First-principles data

According to r²SCAN, Ti<sub>2</sub>RhGa [P4/mmm] has a 3d orbital population per Ti atom (occupied states) of 2.9, a normalized first moment of the occupied Ti 3d projected density of states about E<sub>F</sub> of -1.91 eV, a 4d orbital population per Rh atom (occupied states) of 8.3, a normalized first moment of the occupied Rh 4d projected density of states about E<sub>F</sub> of -3.04 eV, a 4s orbital population per Ga atom (occupied states) of 1.2 and a normalized first moment of the occupied Ga 4s projected density of states about E<sub>F</sub> of -7.23 eV. According to r²SCAN, Nb<sub>4</sub>GaC<sub>2</sub>S [P-6m2] has an average Nb Bader charge of 1.44 e, an average Ga Bader charge of -0.72 e, an average C Bader charge of -1.89 e and an average S Bader charge of -1.26 e. At the r²SCAN level, YGaAl<sub>4</sub> [Immm] shows a bare Drude plasma energy of 6.12 eV, a lowest of the three principal unscreened plasma energies of 5.71 eV, a ħω of the lowest plasmon of 14.61 eV, a quasi-static Q<sub>LSPR</sub> (−ε<sub>1</sub>/ε<sub>2</sub>) at 633 nm of 0.50, a percentage of solar radiation absorbed by an opaque slab of 26 % and a daylight transmission at 10 nm thickness of 11 %. At the r²SCAN level, Rh<sub>3</sub>Ga<sub>2</sub>Al<sub>2</sub> [R-3m] shows an ε<sub>1</sub> at 633 nm of -3.0 and an ε″(633 nm) of 18. According to r²SCAN, Y<sub>2</sub>RuInC [P4/mmm] has an average Y Bader charge of 1.66 e, an average Ru Bader charge of -0.58 e, an average In Bader charge of -1.16 e and an average C Bader charge of -1.58 e. At the HSE06 level, Tl3Pr2TbS6 [C2/m] (remark: 4f levels left out) shows a computed band gap E<sub>g</sub> of 2.17 eV. According to r²SCAN+U, Na<sub>3</sub>Fe(CO<sub>3</sub>)(PO<sub>4</sub>) [P2<sub>1</sub>/m] has a max. atomic-sphere spin moment m<sub>s</sub> of 3.46 Bohr magnetons. At the r²SCAN level, Mn<sub>3</sub>Pt<sub>4</sub>Zn [Pmmm] shows a d<sub>NN</sub>(Mn–Pt) of 2.70 angstrom and a d<sub>NN</sub>(Pt–Zn) of 2.70 angstrom. At the r²SCAN+U level, SrCrF5 [C2/c] shows an unsigned quadrupole coupling constant (QCC) of Cr of 22.8 MHz and a maximum chromium nuclear quadrupole resonance (NQR) frequency of 12.8 MHz. At the r²SCAN level, CaAg(SeO4)2 [C2/m] shows a main component V<sub>zz</sub> of the EFG tensor at Se of 0.94 ×10²¹ V/m² and a Se-site field-gradient asymmetry parameter of 0.59. At the r²SCAN level, α-AgCuPO<sub>4</sub> shows an elastic tensor component C<sub>44</sub> of 43.9 GPa, an elastic tensor component C<sub>55</sub> of 32.7 GPa, an elastic tensor component C<sub>66</sub> of 26.8 GPa, an elastic tensor component C<sub>15</sub> of -32.1 GPa, an elastic tensor component C<sub>25</sub> of -13.6 GPa and an elastic tensor component C<sub>35</sub> of -33.1 GPa. At the HSE06 level, YZn<sub>3</sub>As<sub>3</sub> [Ama2] shows a computed band gap E<sub>g</sub> of 0.78 eV.